{"compound": "L12 PtCu₃", "method": "r2SCAN meta-GGA", "polycrystalline Poisson's ratio ν (Hill average)": 0.357, "longitudinal wave velocity of the polycrystalline aggregate [km s⁻¹]": 4.574, "aggregate shear-wave velocity VS [km s⁻¹]": 2.156, "ΘD (elastic) [K]": 310.8}
{"compound": "sc arsenic", "method": "GGA-PBEsol", "average DOS within approximately ±0.2 eV of the Fermi level [states/eV per atom]": 0.442}
{"compound": "Hf3Ge3N8", "space_group": "R3", "method": "GGA-PBE", "remark": "doubtful", "hole conductivity effective mass (directional harmonic mean) [m0]": 1.364}
{"compound": "WPb2", "space_group": "P6422", "method": "SevenNet-0 (machine-learned potential)", "remark": "doubtful: it relaxed to a cell whose proportions differ from the given one's by over 8%", "enthalpy of formation [eV atom⁻¹]": 1.2}
{"compound": "tetragonal Sr₂HfSnO₆", "space_group": "P4/mmm", "system": "under 2 GPa pressure", "method": "PET-MAD-S 1.6 (machine-learned potential)", "atomic volume [Å^3/atom]": 14}
{"compound": "GeSnS2Se2", "system": "sheet, +1.2% uniaxial strain along a shortest lattice vector", "method": "PET-OMAD-S (machine-learned potential)", "energy relative to the unstrained structure [meV/atom]": 0.981, "uniaxial stress (tension positive) [N/m]": 0.688}
{"compound": "hexagonal W₂TiSnS₈", "space_group": "P-6m2", "method": "DFT-LDA", "remark": "doubtful: it includes the strain energy of another functional's geometry", "enthalpy of formation [eV atom⁻¹]": -0.8}
{"compound": "rhombohedral PtFeNi₂", "space_group": "R3m", "method": "PET-OMat-S (machine-learned potential)", "remark": "without LO-TO splitting", "top zone-centre optical mode [cm^-1]": 273}
{"compound": "SnZrS2", "space_group": "R-3m", "system": "at 2 GPa", "method": "DFT-LDA", "atomic volume [Å^3/atom]": 20}
{"compound": "rhombohedral CdSnN₂ (cadmium tin nitride)", "space_group": "R3m", "system": "under 3 GPa pressure", "method": "GGA-PBEsol", "calculated Eg [eV]": 0.0}
{"compound": "tetragonal Cs₂CuCl₄ (cesium tetrachlorocuprate(II))", "space_group": "I4/mmm", "method": "DFT-LDA", "enthalpy of formation [eV atom⁻¹]": -1.7}
{"compound": "Ga2Al2N3Sb", "space_group": "Pm", "method": "GGA-PBE", "average DOS within approximately ±0.2 eV of the Fermi level [states/eV per atom]": 0.235}
{"compound": "tetragonal zirconium oxysulfide", "system": "under biaxial strain of +2% in the (001) plane", "method": "HSE06 hybrid DFT", "calculated Eg [eV]": 1.8}
{"compound": "cubic NdCoO₃ (neodymium cobaltate)", "space_group": "Pm-3m", "method": "GGA-PBEsol", "average DOS within approximately ±0.4 eV of the Fermi level [states/eV per atom]": 1.849, "largest single-site spin moment (m_max) [Bohr magnetons]": 2.838}
{"compound": "cubic Li₃Cd", "space_group": "Fm-3m", "method": "DFT-LDA", "frequency of the lowest Γ-point optical mode (negative values denote imaginary frequencies) [cm^-1]": 207.0}
{"compound": "rhombohedral V₂WTa₂C₅", "space_group": "R-3m", "method": "r2SCAN+rVV10", "average DOS within approximately ±0.2 eV of the Fermi level [states/eV per atom]": 0.492}